r2SCAN meta-GGA run on LaFe₂SiP [I4mm, #107] finished: mean La Bader volume = 20.4 Å3, mean Fe Bader volume = 12.7 Å3, mean Si Bader volume = 18.1 Å3, mean P Bader volume = 19.3 Å3
r2SCAN meta-GGA run on ZrTiNi2 [P21/m] finished: mean Zr Bader volume = 14.4 Å3, mean Ti Bader volume = 10.6 Å3, mean Ni Bader volume = 17.6 Å3
r2SCAN meta-GGA run on Cu₂Mo₃Se₄ [P-1, #2] finished: mean Cu Bader volume = 14.8 Å3, mean Mo Bader volume = 13.9 Å3, mean Se Bader volume = 26.3 Å3
r²SCAN+rVV10 run on Fr₂PS₅ [P-1, #2] finished: mean Fr Bader volume = 42.7 Å3, mean P Bader volume = 10.4 Å3, mean S Bader volume = 31.6 Å3